Calculated properties

* w-aluminium nitride, complex formed by Al-site Y and Al-site Si (YAl–SiAl), charge -1, atom: Y with 5 N at 2.16 to 2.94 Å and 1 Si at 2.72 Å, part of the defect: HSE06 ΔSCF on r²SCAN geometries (remark: such values missed their lab check, which had only other elements) Y 3d BE shift referenced to the yttrium-on-aluminum defect with charge 0 -1.31 eV
* cubic Y2O3 [Ia-3], vacancy of O next to a vacancy of Y, charge -3, on the Y site with 6 O at 2.28 Å, atom: Y with 5 O at 2.21 to 2.42 Å, 2.3 Å from the defect: PBEsol ΔSCF on r²SCAN geometries (remark: such values missed their lab check, which had only other elements) Y 3d core-level shift relative to the same site in the perfect crystal -1.40 eV, Y 3d core-level shift with respect to the site-averaged pristine bulk value -1.43 eV